Computed values

| Formula | System | Theory | in-plane ⟨Y2D⟩ [N/m] |
|---|---|---|---|
| Se1 Te1 Ti1 | sheet | SevenNet-l3i5 (machine-learned potential) | 34.29 |
| Mo2 S3 Se1 | sheet | GFN1-xTB (tight binding) | 77.84 |
| Sb4SSe2Te3 | sheet | PBE | 61.71 |
| Ga1 Te1 | sheet | LDA | 62.26 |
| O2 Sn1 | sheet | PBE | 117.3 |
| In1 Te1 | sheet | PBE | 38.33 |
| In1 S1 | sheet | PBE | 25.75 |
| Ge1 Sc2 Se1 Te3 | sheet | rVV10 | 81.21 |
| Ge2SSe | sheet | PBEsol | 42.01 |
| InGaTe2 | sheet | PBEsol+D3(BJ) | 52.36 |
| WS2 | sheet | PBEsol | 147.1 |
| Sc2 Te3 | sheet | PBEsol | 66.25 |